{"compound": "a (110) superlattice of rutile TiO2 and ZrO2", "system": "1 and 3 cation planes in turn, stress-free, space group Pm, the ideal rutile cell's axes a ≤ b", "method": "DFT (PBEsol)", "remark": "not checked against measurements; undoped rutile TiO2 comes out much too soft", "mean polar displacement of Ti along a [Å]": 0.124, "mean polar displacement of Ti along b [Å]": 0.124, "mean polar displacement of Ti along c [Å]": 0.030}
{"compound": "Ba-doped SrTiO₃ perovskite (3 Ba replacing Sr per 4 f.u.)", "system": "lowest arrangement found, (111) film at -2% biaxial strain, space group Pm, pseudocubic axes a ≤ b ≤ c", "method": "DFT-LDA", "remark": "not checked against measurements; functionals disagree on how polar it is; for one orientation of the dopants; omits the quantum motion that keeps real SrTiO3 non-polar; includes local shifts around the defects", "mean polar displacement of Ti along a [Å]": 0.030, "mean polar displacement of Ti along b [Å]": 0.035, "mean polar displacement of Ti along c [Å]": 0.035}
{"compound": "rutile TiO2 with 1 Al for Ti and 1 interstitial H in 8 formula units", "system": "lowest arrangement found, (101) film clamped to the lattice of SnO2, space group P1, the ideal rutile cell's axes", "method": "r²SCAN+rVV10", "remark": "not checked against measurements; for one orientation of the dopants; undoped rutile TiO2 comes out much too soft; includes local shifts around the defects", "mean polar displacement of Ti along a [Å]": 0.004, "mean polar displacement of Ti along b [Å]": 0.116, "mean polar displacement of Ti along c [Å]": 0.051}
{"compound": "perovskite-type SrTiO₃ in which lanthanum replaces 2 of the strontium atoms and gallium replaces 2 of the titanium atoms in 8 formula units", "system": "one quasi-random cell, stress-free, space group Amm2, pseudocubic axes a ≤ b ≤ c", "method": "r²SCAN+rVV10", "remark": "not checked against measurements; functionals disagree on whether it's polar; its symmetry isn't settled; omits the quantum motion that keeps real SrTiO3 non-polar; includes local shifts around the defects", "mean polar displacement of Ti along a [Å]": 0.000, "mean polar displacement of Ti along b [Å]": 0.008, "mean polar displacement of Ti along c [Å]": 0.008}